a-InGaZnO (In:Ga:Zn = 5:1:3), In atom (bonded to 5 O; to 6 O without the defect; 3.72 Å from the defect) at interstitial H (charge -1; as a hydroxyl; nearest metals Zn at 2.3 Å, In at 2.6 Å, Ga at 2.8 Å, In at 2.9 Å and Zn at 3.0 Å)
functional: DFT-r2SCAN
remark: such values missed their lab check, which had only other elements; a learned potential made the glass; it may ionize in a larger cell; metals trap two of the electrons, and in HSE06 such forms are almost never as stable as charge +1
¹¹⁵In quadrupolar coupling constant C_Q: -281 MHz
asymmetry parameter of the nuclear quadrupole interaction: 0.54

In-Zn-O in the amorphous phase (In:Zn at. ratio 1:5), In atom (bonded to 5 O; 3.05 Å from the defect) at an O vacancy holding two H (charge 0; as two H on metals; the missing O was bonded to 2 In and 2 Zn; nearest metals Zn at 1.9 Å, In at 2.2 Å, In at 2.5 Å, Zn at 2.7 Å and Zn at 3.6 Å)
functional: HSE06 on r2SCAN geometries
remark: such values missed their lab check, which had only other elements; a learned potential made the glass
¹¹⁵In quadrupolar coupling constant C_Q: 368 MHz

a-InGaZnO (In:Ga:Zn = 3:2:1), In atom (bonded to 6 O at 2.11 to 2.45 Å), non-defective cell, melt-quench realization 7
functional: LAK on r2SCAN geometries
remark: such values missed their lab check, which had only other elements; a learned potential made the glass
¹¹⁵In quadrupolar coupling constant C_Q: 93 MHz

In-Ga-O in the amorphous phase (In:Ga at. ratio 3:1), In atom (bonded to 6 O; 3.57 Å from the defect) at an O vacancy holding two H (charge 0; as two H on metals; the missing O was bonded to 3 In and 1 Ga; nearest metals In at 2.1 Å, Ga at 2.2 Å, In at 2.3 Å, In at 2.4 Å and In at 3.3 Å)
functional: DFT-r2SCAN
remark: such values missed their lab check, which had only other elements; a learned potential made the glass
¹¹⁵In quadrupolar coupling constant C_Q: 141 MHz
asymmetry parameter of the nuclear quadrupole interaction: 0.52

In-Zn-O in the amorphous phase (In:Zn at. ratio 2:1), In atom (bonded to 5 O; 3.92 Å from the defect) at an O vacancy holding one H (charge +1; as H on metal; the missing O was bonded to 2 In and 2 Zn; nearest metals Zn at 2.2 Å, Zn at 2.3 Å, In at 2.3 Å, In at 2.6 Å and In at 3.0 Å)
functional: DFT-r2SCAN
remark: such values missed their lab check, which had only other elements; a learned potential made the glass
¹¹⁵In quadrupolar coupling constant C_Q: -263 MHz
asymmetry parameter of the nuclear quadrupole interaction: 0.89

a-InGaZnO (In:Ga:Zn = 2:3:1), In atom (bonded to 6 O; 3.33 Å from the defect) at an O vacancy holding one H (charge +1; as H on metal; the missing O was bonded to 1 In, 1 Ga and 2 Zn; nearest metals Zn at 1.9 Å, Zn at 2.0 Å, Ga at 2.1 Å, In at 2.4 Å and In at 3.3 Å)
functional: HSE06 on r2SCAN geometries
remark: such values missed their lab check, which had only other elements; a learned potential made the glass
¹¹⁵In quadrupolar coupling constant C_Q: 163 MHz

amorphous In2O3, In atom (neighbours O at 2.10, 2.11, 2.14, 2.16 and 2.25 Å; nearest metal In at 3.23 Å; 2.61 Å from the defect) at interstitial H (charge +1; as a hydroxyl; nearest metals In at 2.6 Å, In at 2.7 Å, In at 2.7 Å, In at 2.9 Å and In at 2.9 Å)
functional: DFT-r2SCAN
remark: such values missed their lab check, which had only other elements; a learned potential made the glass
¹¹⁵In quadrupolar coupling constant C_Q: -202 MHz
asymmetry parameter of the nuclear quadrupole interaction: 0.80

In-Ga-O in the amorphous phase (In:Ga at. ratio 2:1), In atom (bonded to 5 O at 2.09 to 2.21 Å), non-defective cell, melt-quench realization 7
functional: LAK on r2SCAN geometries
remark: such values missed their lab check, which had only other elements; a learned potential made the glass; the sign means little, as η is near 1
¹¹⁵In quadrupolar coupling constant C_Q: -202 MHz

In-Zn-O in the amorphous phase (In:Zn at. ratio 5:1), In atom (bonded to 4 O and 1 H; to 5 O without the defect; 2.27 Å from the defect) at an O vacancy holding one H (charge +1; as H on metal; the missing O was bonded to 2 In and 2 Zn; nearest metals Zn at 1.9 Å, In at 2.2 Å, In at 2.3 Å, Zn at 2.7 Å and In at 3.8 Å)
functional: DFT-r2SCAN
remark: such values missed their lab check, which had only other elements; a learned potential made the glass
¹¹⁵In quadrupolar coupling constant C_Q: 147 MHz
asymmetry parameter of the nuclear quadrupole interaction: 0.76

a-InGaZnO (In:Ga:Zn = 10:1:1), In atom (bonded to 5 O; to 6 O without the defect; 3.97 Å from the defect) at interstitial H (charge -1; as H on metal; nearest metals In at 1.8 Å, In at 2.8 Å, Zn at 2.9 Å, Ga at 3.2 Å and In at 3.2 Å)
functional: DFT-r2SCAN
remark: such values missed their lab check, which had only other elements; a learned potential made the glass; usually not the lowest form at this charge; includes a lasting rearrangement of the glass
¹¹⁵In quadrupolar coupling constant C_Q: -161 MHz
asymmetry parameter of the nuclear quadrupole interaction: 0.86

a-InGaZnO (In:Ga:Zn = 3:1:1), In atom (bonded to 5 O; to 6 O without the defect; 2.58 Å from the defect) at an O vacancy (charge 0; the missing O was bonded to 4 In; nearest metals In at 1.9 Å, In at 2.3 Å, In at 2.6 Å, In at 2.6 Å and In at 2.8 Å)
functional: DFT-r2SCAN
remark: such values missed their lab check, which had only other elements; a learned potential made the glass; it may ionize in a larger cell
¹¹⁵In quadrupolar coupling constant C_Q: -257 MHz
asymmetry parameter of the nuclear quadrupole interaction: 0.63

In-Ga-O in the amorphous phase (In:Ga at. ratio 1:1), In atom (bonded to 6 O; 3.38 Å from the defect) at an O vacancy holding two H (charge 0; as two H on metals; the missing O was bonded to 3 In and 1 Ga; nearest metals In at 1.9 Å, In at 2.1 Å, Ga at 2.4 Å, In at 2.5 Å and In at 3.9 Å)
functional: HSE06 on r2SCAN geometries
remark: such values missed their lab check, which had only other elements; a learned potential made the glass
¹¹⁵In quadrupolar coupling constant C_Q: 113 MHz

In-Zn-O in the amorphous phase (In:Zn at. ratio 1:3), In atom (bonded to 6 O; 2.50 Å from the defect) at interstitial H (charge +1; as a hydroxyl; nearest metals Zn at 2.3 Å, In at 2.5 Å, In at 2.5 Å, In at 2.7 Å and In at 2.8 Å)
functional: DFT-r2SCAN
remark: such values missed their lab check, which had only other elements; a learned potential made the glass
¹¹⁵In quadrupolar coupling constant C_Q: 151 MHz
asymmetry parameter of the nuclear quadrupole interaction: 0.24

amorphous InGaZnO4 (cooled at 3 K/ps), In atom (bonded to 5 O at 2.08 to 2.23 Å), defect-free, quenched sample 6
functional: LAK on r2SCAN geometries
remark: such values missed their lab check, which had only other elements; a learned potential made the glass
¹¹⁵In quadrupolar coupling constant C_Q: -245 MHz

In-Zn-O in the amorphous phase (In:Zn at. ratio 1:2), In atom (bonded to 5 O; 3.52 Å from the defect) at interstitial H (charge -1; as a hydroxyl; nearest metals Zn at 2.5 Å, Zn at 2.6 Å, Zn at 2.7 Å, Zn at 2.8 Å and Zn at 2.9 Å)
functional: LAK on r2SCAN geometries
remark: such values missed their lab check, which had only other elements; a learned potential made the glass; it may ionize in a larger cell; metals trap two of the electrons, and in HSE06 such forms are almost never as stable as charge +1; includes a lasting rearrangement of the glass
¹¹⁵In quadrupolar coupling constant C_Q: 166 MHz

a-InGaZnO (In:Ga:Zn = 3:1:2), In atom (bonded to 7 O; to 6 O without the defect; 3.12 Å from the defect) at interstitial H (charge -1; as a hydroxyl; nearest metals Zn at 2.6 Å, In at 2.8 Å, Ga at 2.8 Å, In at 2.8 Å and Zn at 2.9 Å)
functional: LAK on r2SCAN geometries
remark: such values missed their lab check, which had only other elements; a learned potential made the glass; it may ionize in a larger cell; metals trap two of the electrons, and in HSE06 such forms are almost never as stable as charge +1; the sign means little, as η is near 1
¹¹⁵In quadrupolar coupling constant C_Q: 209 MHz